{"compound": "Ni4W", "space_group": "I4/m", "method": "r2SCAN+rVV10", "near-Fermi-level density of states (DOS, window half-width ≈ 0.2 eV) [states/eV per atom]": 0.865}
{"compound": "diamond-structure Pb", "space_group": "Fd3̄m, No. 227", "method": "revTPSS", "near-Fermi-level density of states (DOS, window half-width ≈ 0.4 eV) [states/eV per atom]": 0.293}
{"compound": "BaNiSnSb", "space_group": "Cmcm", "method": "MACE-MPA-0 (machine-learned potential)", "bulk modulus B0 [GPa]": 53}
{"compound": "ScYNa₂SeS₃", "space_group": "Pm, No. 6", "method": "r2SCAN meta-GGA", "calculated VBM–CBM gap [eV]": 2.14}
{"compound": "cubic AlPt₃", "system": "-2.25% uniaxial strain parallel to [111]", "method": "HSE06 hybrid DFT", "remark": "without LO-TO splitting", "highest phonon wavenumber at q = 0 (without LO–TO splitting) [cm^-1]": 231}
{"compound": "AuB", "space_group": "P4/nmm, No. 129", "method": "r2SCAN meta-GGA", "calculated VBM–CBM gap [eV]": 0.00}
{"compound": "Ba₈P₄SO", "space_group": "C2/m, No. 12", "method": "r2SCAN meta-GGA", "remark": "doubtful", "me* [m_e]": 0.67}
{"compound": "Cs2HgSnS4", "space_group": "C2", "method": "AK13", "mean electronic dielectric constant ε∞": 3.878, "isotropically averaged refractive index n(λ → ∞)": 1.969}
{"compound": "fluorite-type PtAl2", "space_group": "Fm-3m", "method": "DFT-LDA", "lowest optical phonon frequency at Γ (imaginary shown as negative) [cm^-1]": 243.2}
{"compound": "CoZn2Al6", "space_group": "P-62m", "method": "BEEF-vdW", "near-Fermi-level density of states (DOS, window half-width ≈ 0.2 eV) [states/eV per atom]": 0.413}
{"compound": "Li4SrAs2", "space_group": "R-3m", "method": "DFT (PBEsol)", "second-order elastic constant C13 [GPa]": 10.74, "second-order elastic constant C33 [GPa]": 85.72, "second-order elastic constant C44 [GPa]": 26.67, "isotropic Poisson ratio (VRH)": 0.165, "longitudinal sound speed in the polycrystalline material [km/s]": 5.018, "shear sound speed (polycrystalline) [km/s]": 3.177}
{"compound": "RhAgSe₂", "space_group": "R3m, No. 160", "method": "DFT (PBEsol)", "atomic volume [Å3/atom]": 18.9}